Within r2SCAN meta-GGA, the (001) surface plane of NaO₃Br [P2₁3] (t_film = 10.0 Å) is found to have an electron affinity of 2.09 eV.

A nanosheet of TaMoS₄ [Pm] (2-layer) was studied in DFT-LDA, where its density of states within about 0.2 eV of the Fermi energy equals 0.478 states/eV per atom.